Calculated properties

When the band of the Si-O stretch of O bonded to Hf and Si (mixed with the Hf-O stretch of O bonded to Hf and Si; one mode per cell) at the reacting site after the step O-HfCl3* + H2 → O-HfHCl2* + HCl (earlier: HfCl4 binds at O-H and loses Cl as HCl) on (101)-oriented alpha-cristobalite SiO₂ with 4.9 Q3 Si-OH surface sites per nm² (1.6 nm² per periodic cell) is calculated with PBEsol (remark: not checked against measurements; the product may have lower forms; rough, from few k-points), the infrared intensity (per cell, summed over both in-plane directions) is 310 km/mol.